Calculated properties

1. supported Sn_3 cluster on SiC(0001) (4H polytype, one terminal H on every top Si site), lowest form found, unreacted with the surface: PBEsol (remark: the same calculation in r2SCAN+rVV10 missed its lab check; the program warned about an electronic state) mean adsorption energy per atom relative to free atoms (positive = exothermic) 2.09 eV